We ran DFT (LDA) on magnesium orthovanadate (Cmce, No. 64) ((100)-plane biaxial strain: +0.5%) and found that its calculated VBM–CBM gap is 3.28 eV. As measured, unstrained Mg3V2O8 (Cmce) has an optical gap of 3.85 eV (fundamental absorption boundary, optical absorption).